Simulation summary

Calculations on monoclinic PbLaFeSnO6 [Pc] with vdW-DF-cx (remark: not the ground state; doubtful: it includes the strain energy of another functional's geometry) yield an enthalpy of formation of -2.1 eV per atom.